HSE06 hybrid DFT gives the Σ31 (651)[-111] symmetric tilt grain boundary in diamond-cubic Si (remark: from thin grains and few k-points, so it can be tenths of an eV off; may depend on the cell's size) a theoretical bandgap of 1.40 eV, a highest occupied level relative to the bulk valence band maximum of -0.03 eV and an E_LUL − E_CBM,bulk of 0.23 eV.